First-principles data

| formula | space group | method | result |
|---|---|---|---|
| Ga2Pt2Rh | P-3m1 | DFT (r2SCAN) | occupation n_4p per Ga atom 2.1; occupied Ga 4p band center relative to the Fermi level -4.40 eV |
| Al2Au2AgCa | P-3m1 | DFT (r2SCAN) | occupation n_4d per Ag atom 9.8; occupied Ag 4d band center relative to the Fermi level -5.42 eV; occupation n_5d per Au atom 9.6; occupied Au 5d band center relative to the Fermi level -5.42 eV; occupation n_3p per Al atom 2.6; occupied Al 3p band center relative to the Fermi level -3.41 eV |
| Ir2Y7Te2 | Imm2 | DFT (r2SCAN) | occupation n_5p per Te atom 4.5; occupied Te 5p band center relative to the Fermi level -4.00 eV |
| InSc4GeC2 | P-6m2 | DFT (r2SCAN) | occupation n_3d per Sc atom 1.7; occupation n_5s per In atom 1.3; occupied In 5s band center relative to the Fermi level -4.85 eV; occupation n_5p per In atom 2.3; occupied In 5p band center relative to the Fermi level -1.89 eV; occupation n_4s per Ge atom 1.6 |
| Al2In3La2 | C2/m | DFT (r2SCAN) | occupation n_5p per In atom 2.0; occupied In 5p band center relative to the Fermi level -2.72 eV; occupation n_3p per Al atom 2.0; occupied Al 3p band center relative to the Fermi level -2.56 eV |
| Ni5Mn | P-62m | DFT (r2SCAN) | occupation n_3d per Mn atom 5.7; occupied Mn 3d band center relative to the Fermi level -2.59 eV; occupation n_3d per Ni atom 8.8; occupied Ni 3d band center relative to the Fermi level -2.20 eV |
| BeTlRbF4 | P2_1/m | DFT (r2SCAN) | occupation n_2p per F atom 5.7; occupied F 2p band center relative to the valence band maximum -2.33 eV |
| UCs2Br5F | Cm | r²SCAN+U | occupation n_5p per Cs atom 6.0; occupied Cs 5p band center relative to the valence band maximum -7.57 eV; occupation n_6d per U atom 1.7; occupied U 6d band center relative to the valence band maximum -3.03 eV; occupation n_5f per U atom 2.8; occupied U 5f band center relative to the valence band maximum -0.75 eV |
| EuSO4Cl | P2_1/c | DFT (r2SCAN) | occupation n_5d per Eu atom 1.1; occupied Eu 5d band center relative to the Fermi level -3.88 eV; occupation n_4f per Eu atom 6.3; occupied Eu 4f band center relative to the Fermi level -1.23 eV; occupation n_3p per S atom 1.2; occupied S 3p band center relative to the Fermi level -6.78 eV |
| ZnFeSnF6 | C2 | r²SCAN+U | occupation n_3d per Zn atom 10; occupied Zn 3d band center relative to the valence band maximum -5.44 eV; occupation n_3d per Fe atom 6.1; occupied Fe 3d band center relative to the valence band maximum -3.24 eV; occupation n_5s per Sn atom 1.9; occupied Sn 5s band center relative to the valence band maximum -4.12 eV |
| LiIn5O8 | F-43m | DFT (r2SCAN) | occupation n_5s per In atom 0.6; occupied In 5s band center relative to the valence band maximum -4.36 eV; occupation n_5p per In atom 0.7; occupied In 5p band center relative to the valence band maximum -2.71 eV; occupation n_2p per O atom 5.0; occupied O 2p band center relative to the valence band maximum -1.82 eV |
| Hf5InS8 | C2/m | DFT (r2SCAN) | occupation n_5s per In atom 1.8; occupied In 5s band center relative to the Fermi level -4.42 eV; occupation n_5p per In atom 0.9; occupation n_5d per Hf atom 2.9; occupation n_3p per S atom 4.6; occupied S 3p band center relative to the Fermi level -4.64 eV |
| In2IrCo2Sc5 | P4/mbm | DFT (r2SCAN) | occupation n_5s per In atom 1.2; occupied In 5s band center relative to the Fermi level -5.91 eV; occupation n_5p per In atom 2.6; occupied In 5p band center relative to the Fermi level -2.52 eV |
| GaZnCuRu | F-43m | DFT (r2SCAN) | occupation n_4d per Ru atom 7.8; occupied Ru 4d band center relative to the Fermi level -2.29 eV; occupation n_3d per Cu atom 9.7; occupied Cu 3d band center relative to the Fermi level -3.72 eV; occupation n_3d per Zn atom 9.9; occupied Zn 3d band center relative to the Fermi level -7.77 eV |
| Ga2CaBa2P4 | C2/m | r²SCAN+rVV10 | occupation n_5p per Ba atom 6.0; occupied Ba 5p band center relative to the valence band maximum -13.44 eV; occupation n_4s per Ga atom 1.0; occupied Ga 4s band center relative to the valence band maximum -7.39 eV; occupation n_4p per Ga atom 1.9; occupation n_3p per P atom 4.4 |
| Ba2Cu2CoAmO7 | Pmm2 | r²SCAN+U | occupation n_5p per Ba atom 5.9; occupied Ba 5p band center relative to the Fermi level -11.73 eV; occupation n_3d per Cu atom 9.2; occupied Cu 3d band center relative to the Fermi level -4.54 eV; occupation n_3d per Co atom 7.1; occupied Co 3d band center relative to the Fermi level -3.99 eV |